| Compound | Case | Functional | Remark | O K-edge onset energy (σ = 0.25 Mb) [eV] | Absorption-weighted mean photon energy ⟨E⟩ at the O K edge from 528 to 548 eV [eV] | Energy position of peak 1 of 2 in the O K-edge X-ray absorption near-edge structure [eV] | Energy of the 2nd of 2 peaks in the O K-edge XANES [eV] |
|---|---|---|---|---|---|---|---|
| low-density a-InGaZnO4 (ρ = 5.24 g/cm³) | O atom (neighbours Ga at 1.87 Å (which has 4 O), Ga at 1.88 Å (5 O), In at 2.22 Å (6 O), Zn at 2.37 Å (4 O)), melt-quench model no. 6, without defects, 1 eV smearing, energy calibration from the experimental ZnO peak position | LAK with a full core hole on r²SCAN geometries | such values missed their lab check; a learned potential made the glass | 532.45 | 538.42 | 534.2 | 537.9 |